With binary-encounter-Bethe (BEB) theory on Hartree-Fock orbitals with an ωB97M-V threshold, we obtain for gaseous SiF3(NEtMe) (name: (ethylmethylamino)trifluorosilane) (remark: this method missed its lab check) a peak total electron-impact ionisation cross-section of 14.1 Å².
Calculations on gaseous AlH(NMe3) (name: hydrido(trimethylamine)aluminium) with binary-encounter-Bethe (BEB) theory on Hartree-Fock orbitals with an ωB97M-V threshold (remark: this method missed its lab check) yield a peak total electron-impact ionisation cross-section of 14.8 Å².
Calculations on gaseous Fe(CO)2(NO)2 (name: dicarbonyldinitrosyliron) with binary-encounter-Bethe (BEB) theory on Hartree-Fock orbitals with an ωB97M-V threshold (remark: not checked against measurements; its ionization threshold is unsure; spin-contaminated) yield a peak total electron-impact ionisation cross-section of 12.6 Å².
With binary-encounter-Bethe (BEB) theory on Hartree-Fock orbitals with an ωB97M-V threshold, we obtain for gaseous InMeCl2 (name: dichloro(methyl)indium) (remark: this method missed its lab check) a peak total electron-impact ionisation cross-section of 12.7 Å².
Calculations on gaseous In(O2CH) (name: (formato)indium) with binary-encounter-Bethe (BEB) theory on Hartree-Fock orbitals with an ωB97M-V threshold (remark: this method missed its lab check) yield a peak total electron-impact ionisation cross-section of 8.38 Å².
Calculations on gaseous SnCl3(StBu) (name: (tert-butanethiolato)trichlorotin) with binary-encounter-Bethe (BEB) theory on Hartree-Fock orbitals with an ωB97M-V threshold (remark: this method missed its lab check) yield a peak total electron-impact ionisation cross-section of 25.3 Å².
Calculations on gaseous TiCl4(SMe2) (name: tetrachloro(dimethyl sulfide)titanium) with binary-encounter-Bethe (BEB) theory on G0W0 levels//ωB97X-D3(BJ) (remark: not checked against measurements) yield a peak total electron-impact ionisation cross-section of 27.5 Å² and an electron energy at the ionization cross section maximum of 69 eV.
Calculations on gaseous Si(O)HBr (name: bromohydridooxosilicon) with binary-encounter-Bethe (BEB) theory on Hartree-Fock orbitals with an ωB97M-V threshold (remark: this method missed its lab check) yield a peak total electron-impact ionisation cross-section of 8.32 Å².
Calculations on gaseous HfEt(NMe2) (name: (dimethylamido)(ethyl)hafnium) with binary-encounter-Bethe (BEB) theory on G0W0 levels//ωB97X-D3(BJ) (remark: not checked against measurements; the spin-orbit correction may lower a closed shell slightly too much) yield a peak total electron-impact ionisation cross-section of 21.6 Å² and an electron energy at the ionization cross section maximum of 64 eV.
Calculations on gaseous V(NtBu)F3 (name: (tert-butylimido)trifluorovanadium) with binary-encounter-Bethe (BEB) theory on G0W0 levels//ωB97X-D3(BJ) (remark: not checked against measurements) yield a peak total electron-impact ionisation cross-section of 19.3 Å² and an electron energy at the ionization cross section maximum of 91 eV.
With binary-encounter-Bethe (BEB) theory on G0W0 levels//ωB97X-D3(BJ), we obtain for gaseous BMeEt (name: ethyl(methyl)boron) (remark: this method missed its lab check) a peak total electron-impact ionisation cross-section of 11.6 Å².
Calculations on gaseous Al(iPr) (name: isopropylaluminium) with binary-encounter-Bethe (BEB) theory on Hartree-Fock orbitals with an ωB97M-V threshold (remark: this method missed its lab check) yield a peak total electron-impact ionisation cross-section of 12.3 Å².
Calculations on gaseous GeOBr (name: bromooxogermanium) with binary-encounter-Bethe (BEB) theory on G0W0 levels//ωB97X-D3(BJ) (remark: this method missed its lab check) yield a peak total electron-impact ionisation cross-section of 8.96 Å².
Calculations on gaseous InF2(NH2) (name: amidodifluoroindium) with binary-encounter-Bethe (BEB) theory on Hartree-Fock orbitals with an ωB97M-V threshold (remark: this method missed its lab check) yield a peak total electron-impact ionisation cross-section of 7.78 Å².
Calculations on gaseous SiOBr2 (name: dibromooxosilicon) with binary-encounter-Bethe (BEB) theory on Hartree-Fock orbitals with an ωB97M-V threshold (remark: this method missed its lab check) yield a peak total electron-impact ionisation cross-section of 10.9 Å².
Calculations on gaseous InH(NMe3) (name: hydrido(trimethylamine)indium) with binary-encounter-Bethe (BEB) theory on G0W0 levels//ωB97X-D3(BJ) (remark: this method missed its lab check) yield a peak total electron-impact ionisation cross-section of 17.2 Å².
Calculations on gaseous Ru(OMe)2 (name: dimethoxoruthenium) with binary-encounter-Bethe (BEB) theory on G0W0 levels//ωB97X-D3(BJ) (remark: not checked against measurements) yield a peak total electron-impact ionisation cross-section of 16.4 Å² and an electron energy at the ionization cross section maximum of 80 eV.
With binary-encounter-Bethe (BEB) theory on G0W0 levels//ωB97X-D3(BJ), we obtain for gaseous c-C4H3F5 (name: 1,1,2,2,3-pentafluorocyclobutane) (remark: this method missed its lab check) a peak total electron-impact ionisation cross-section of 13.1 Å².
With binary-encounter-Bethe (BEB) theory on Hartree-Fock orbitals with an ωB97M-V threshold, we obtain for gaseous BeMe2 (name: dimethylberyllium) (remark: this method missed its lab check) a peak total electron-impact ionisation cross-section of 8.08 Å².
Calculations on gaseous Ni(dmap) (name: (1-dimethylamino-2-propoxo)nickel) with binary-encounter-Bethe (BEB) theory on G0W0 levels//ωB97X-D3(BJ) (remark: not checked against measurements) yield a peak total electron-impact ionisation cross-section of 23.9 Å² and an electron energy at the ionization cross section maximum of 84 eV.
Calculations on gaseous Si(OH)(OtBu) (name: (tert-butoxo)(hydroxo)silicon) with binary-encounter-Bethe (BEB) theory on G0W0 levels//ωB97X-D3(BJ) (remark: this method missed its lab check) yield a peak total electron-impact ionisation cross-section of 18.4 Å².
Calculations on gaseous Ga(OH)3 (name: trihydroxogallium) with binary-encounter-Bethe (BEB) theory on Hartree-Fock orbitals with an ωB97M-V threshold (remark: this method missed its lab check) yield a peak total electron-impact ionisation cross-section of 7.93 Å².
Calculations on gaseous GeMe3(dmp) (name: (3-dimethylaminopropyl)trimethylgermane) with binary-encounter-Bethe (BEB) theory on G0W0 levels//ωB97X-D3(BJ) (remark: this method missed its lab check) yield a peak total electron-impact ionisation cross-section of 31.1 Å².
With binary-encounter-Bethe (BEB) theory on Hartree-Fock orbitals with an ωB97M-V threshold, we obtain for gaseous SiH3(OEt) (name: ethoxysilane) (remark: this method missed its lab check) a peak total electron-impact ionisation cross-section of 10.7 Å².
With binary-encounter-Bethe (BEB) theory on Hartree-Fock orbitals with an ωB97M-V threshold, we obtain for gaseous SnCl2(OiPr) (name: dichloro(isopropoxo)tin) (remark: this method missed its lab check) a peak total electron-impact ionisation cross-section of 18.4 Å².
With binary-encounter-Bethe (BEB) theory on G0W0 levels//ωB97X-D3(BJ), we obtain for gaseous Ta(O)H(OiPr)2 (name: hydridodiisopropoxooxotantalum) (remark: not checked against measurements) a peak total electron-impact ionisation cross-section of 27.0 Å² and an electron energy at the ionization cross section maximum of 79 eV.
With binary-encounter-Bethe (BEB) theory on G0W0 levels//ωB97X-D3(BJ), we obtain for gaseous W(PF3) (name: (trifluorophosphine)tungsten) (remark: not checked against measurements; a ground state's spin is unsure) a peak total electron-impact ionisation cross-section of 13.9 Å² and an electron energy at the ionization cross section maximum of 76 eV.
With binary-encounter-Bethe (BEB) theory on G0W0 levels//ωB97X-D3(BJ), we obtain for gaseous CoI (name: cobalt monoiodide) (remark: not checked against measurements) a peak total electron-impact ionisation cross-section of 9.14 Å² and an electron energy at the ionization cross section maximum of 80 eV.
Calculations on gaseous TiCpBr2 (name: dibromo(cyclopentadienyl)titanium) with binary-encounter-Bethe (BEB) theory on G0W0 levels//ωB97X-D3(BJ) (remark: not checked against measurements) yield a peak total electron-impact ionisation cross-section of 23.9 Å² and an electron energy at the ionization cross section maximum of 68 eV.
With binary-encounter-Bethe (BEB) theory on G0W0 levels//ωB97X-D3(BJ), we obtain for gaseous TiOBr (name: bromooxotitanium) (remark: not checked against measurements) a peak total electron-impact ionisation cross-section of 10.0 Å² and an electron energy at the ionization cross section maximum of 71 eV.
Calculations on gaseous ZnEtCl (name: chloro(ethyl)zinc) with binary-encounter-Bethe (BEB) theory on Hartree-Fock orbitals with an ωB97M-V threshold (remark: this method missed its lab check) yield a peak total electron-impact ionisation cross-section of 11.3 Å².
Calculations on gaseous GeClI3 (name: chlorotriiodogermane) with binary-encounter-Bethe (BEB) theory on G0W0 levels//ωB97X-D3(BJ) (remark: this method missed its lab check) yield a peak total electron-impact ionisation cross-section of 22.9 Å².